Simulation summary

Formula; Symmetry; Case; Functional; Formation energy [eV/atom]
Ba1 Cd1 Cs2 Sb2; Pmc21; -; r2SCAN+rVV10; -0.79
Lu2 N1 Na1 O2; P-3m1; -; r2SCAN; -2.73
Ga1 Ti1 Zr1; I4/mmm; -; r2SCAN; -0.53
Co3N; P6322; -; r2SCAN; 0.17
B4 Ca2 Rh5; Fmmm; -; r2SCAN; -0.69
Ir1 Mg1 Ru1 Si1; F-43m; -; r2SCAN; -0.56
Pt4 Sb4 Th3; I-42m; -; r2SCAN; -1.02
B2 Co1 Cr1; I-4m2; -; PBE; -0.46
NaBeAs; P63/mmc; -; HSE06; -0.48
Mn3 Ni6 S4 Se4; R3m; without spin polarization; PBE; -0.36
Zr2BCl2; P-3m1; -; r2SCAN+rVV10; -1.66
Ca1 Ge1 Rh1; Pnma; -; r2SCAN; -0.80
Na2 O6 Rh1 Ti1; R3; -; r2SCAN; -1.80
TlBiSe2; R-3m; -; r2SCAN+rVV10; -0.44
Ca4CoO5; P21/m; -; r2SCAN; -2.76
Al1 I1 Mo1 O7; P3; -; r2SCAN+D4; -1.75